| crystal | case | theory | remark | result |
|---|---|---|---|---|
| O interstitial near the SiO2/4H-SiC(11-20) interface | d = 0.6 Å from interface 1 into a-SiO2, bonding: 2 Si (q = +2), 2 Si (q = -2) | HSE06 | one site in one model; the defect moves or rebonds away from this site | net spin polarization N↑ − N↓ in charge state 0 0.00 μ_B; nearest-neighbour distance of the O atom (O–Si), q = 0 1.623 Å; q_IAO(O), charge state 0 -0.89 e |
| As-vacancy–2H complex near the Al2O3/In0.5Ga0.5As(001) interface, In0.5Ga0.5As cation-terminated | 2.0 Å into In0.5Ga0.5As from interface 1 (cation-terminated top (001) face of In0.5Ga0.5As, in contact with Al2O3) | HSE06 | one site in one model | net spin polarization N↑ − N↓ in charge state -1 0.00 μ_B |
| complex of one oxygen vacancy and 2 hydrogen atoms near the m-HfO2(001)/a-SiO2 interface | 2.5 Å inside the m-HfO2 layer, measured from interface 1 | HSE06 | one site in one model | net spin polarization N↑ − N↓ in charge state -2 0.00 μ_B |